crystal  system  method  remark  result
gas-phase reaction AsMe2(OSiMe3) → AsMe2 + OSiMe3  -  a collision-limit estimate on CCSD(T)//PBE0-D3(BJ)  not checked against measurements  upper bound on log10(k∞/s⁻¹) at 200 °C -21.8; upper bound on log10(k∞/s⁻¹) at 300 °C -14.6; upper bound on log10(k∞/s⁻¹) at 400 °C -9.6
θ-CuAl2 (101)[010] symmetric tilt grain boundary with Ta replacing Cu  boundary loaded with 1.08 solute atoms per nm²  PBEsol + Landauer transport  the same calculation in r2SCAN missed its lab check on pure metals' clean boundaries; a lower structure of the clean boundary exists; may not be converged  ΔRA relative to the clean boundary 0.206 fΩ m²; areal resistance 0.843 fΩ m²; mean reflection coefficient for electrons 46.0 %; Landauer G/A 0.5461 ×10¹⁵ S/m²
the reaction CH3CH* → CH3* + CH* on Si-terminated C54-TiSi2(111)  -  RPBE//rev-vdW-DF2  not checked against measurements  reaction energy for separately adsorbed reactants and products -0.02 eV
an isolated pair of neutral F and In atoms  lowest electronic state found, spin-unrestricted  scalar-relativistic r2SCAN  -  net number of unpaired spins at a separation of 0.5 Å 2; net number of unpaired spins at a separation of 0.6 Å 2; net number of unpaired spins at a separation of 0.7 Å 2; net number of unpaired spins at a separation of 0.8 Å 2; net number of unpaired spins at a separation of 0.9 Å 2; net number of unpaired spins at a separation of 1 Å 2
an adlayer of acac on Ru(10-11)  1.59 nm² cell, acac: acetylacetonate  optB88-vdW//rev-vdW-DF2  not checked against measurements  Ē_f per adsorbate (θ = 0.6 nm⁻², zero of energy: CH4(g), H2O(g), H2(g)) 2.92 eV; Ē_f per adsorbate (θ = 1.3 nm⁻², zero of energy: CH4(g), H2O(g), H2(g)) 2.93 eV; Ē_f per adsorbate (θ = 1.9 nm⁻², zero of energy: CH4(g), H2O(g), H2(g)) 2.92 eV; Ē_f per adsorbate (θ = 2.5 nm⁻², zero of energy: CH4(g), H2O(g), H2(g)) 3.18 eV; Ē_f per adsorbate (θ = 3.2 nm⁻², zero of energy: CH4(g), H2O(g), H2(g)) 3.41 eV; Ē_f per adsorbate (θ = 3.8 nm⁻², zero of energy: CH4(g), H2O(g), H2(g)) 3.80 eV
amorphous In-Ga-Zn oxide (In:Ga:Zn = 2:1:1)  O atom (neighbours Ga at 1.80 Å (which has 4 O), In at 2.05 Å (6 O), In at 2.16 Å (6 O); 2.2 Å from the defect) at an O vacancy (charge +2; the missing O was bonded to 1 In and 2 Ga; nearest metals Ga at 2.3 Å, In at 2.5 Å, Ga at 2.6 Å, In at 3.1 Å and In at 3.6 Å)  LAK ΔSCF on r2SCAN geometries  not checked against measurements; a learned potential made the glass; without the cell's charged background, about 0.2 eV higher per unit of positive charge  O 1s XPS binding energy shift vs. the mean over O atoms in the defect-free film -0.14 eV
Ti(NMe2)4 adsorbed on Si(100)-(2×1), with one Cl on each dimer atom  coverage 0.85 × 10¹⁴ cm⁻², molecular state  r2SCAN+rVV10  the gap nearly closes, so it's sensitive to the cell and method  adsorption-induced deformation energy of the surface 0.00 eV; molecular deformation energy on adsorption 0.02 eV; adsorbate-slab interaction energy, excluding deformation energies -0.60 eV; adsorption energy contribution from nonlocal vdW correlation -0.45 eV
the reaction SiCl2I* → SiCl2* + I* on Si-terminated MnP-type RhSi(011) (axes b < a < c)  -  harmonic transition-state theory on optB88-vdW//rev-vdW-DF2  the same calculation in rev-vdW-DF2 missed its lab check on barriers  log10(k_f/s⁻¹) at 200 °C 12.1; log10(k_f/s⁻¹) at 300 °C 12.1; log10(k_f/s⁻¹) at 400 °C 12.1; 300 °C reverse rate constant per site at unit coverages, log10(k/s⁻¹) 7.4
clean α-Al2O3(0001) slab  F atom (bonded to Xe, and to Al of the surface) of intact adsorbed XeF2, at a coverage of 0.73/nm²  r2SCAN+rVV10  at best metastable, as a reacted form is lower  d_F-Xe 2.24 Å; F(adsorbate)-Al(surface) bond distance 1.79 Å; Δz above the uppermost heavy atom of the adsorbate-free surface 2.1 Å
polar orthorhombic (Pca21) Hf0.5Zr0.5O2 with Sc on 12.5% of the cation sites and Ta on 12.5% of the cation sites  σ = 0, one Hf12Zr12Sc4Ta4O64 SQS supercell, coherent polarization reversal with polar/spacer layer exchange  r2SCAN+rVV10  not checked against measurements; another path to the same state is lower  activation barrier for ferroelectric switching 76.7 meV per formula unit
gas-phase dissociation AlH3(OMe2) → AlH3 + Me2O  -  ωB97M-V//ωB97X-D3(BJ)  not checked against measurements  BDE(0 K) 0.96 eV
gas-phase dissociative electron attachment e⁻ + HfCp2(NH2) → HfCp2 + NH2⁻  -  r2SCAN-D4//ωB97X-D3(BJ)  not checked against measurements; a ground state's spin is unsure  thermodynamic threshold energy at 0 K 3.89 eV
first intermediate formed when OH⁻ cleaves the Si-N bond of Si(OH)3-NH2 (a silicon nitride model cluster) in water  4 further explicit waters, etchant at 1 mol/L, associative path; at this point: adduct  ωB97M-V/SMD//B3LYP-D4  -  Wiberg bond order (WBO) of the silicon–nitrogen bond to the leaving group 0.72; IAO charge on the central Si atom 1.82 e; IAO charge on the leaving N -1.01 e
the reaction I2* → 2 I* on Al-terminated Al3Ti(110)  -  harmonic transition-state theory on RPBE//rev-vdW-DF2  no saddle, as the path falls straight to the products; a reactant or product has no intact minimum  300 °C reverse rate constant per site at unit coverages, log10(k/s⁻¹) 5.7
In substituting for one Co atom at a depth of 0.7 Å in Si-terminated CoSi2(111)  indium relaxes away from the ideal site  r2SCAN+rVV10 on rescaled rev-vdW-DF2 geometries  the same calculation in rev-vdW-DF2 missed its lab check on pure metals; the thin clean slab is slightly more stable with its upper planes slid; reference state: metastable, as a structure with a displaced host atom lies lower  impurity segregation energy, E(this site) − E(same site type 3.8 Å deep) -2.77 eV
a-InGaZnO4 (cooled at 3 K/ps) with interstitial H  realization no. 4 of the 168-atom cell  HSE06 (relaxed in HSE06)  a learned potential made the glass; not checked against measurements; the RPA puts such levels lower in energy  thermodynamic transition level (+1/-1) below E_C (most favorable site per charge state, only hydride configurations at q = -1) -0.90 eV; CTL (+1/-1) depth from the CBM, most stable site at each charge -0.71 eV